PET-OMat-S (machine-learned potential) gives N on the C site (N_{C}) in C1 Hf2 Sb1 [R3̄m] (1 in 7) a ΔE_sub of -1.12 eV.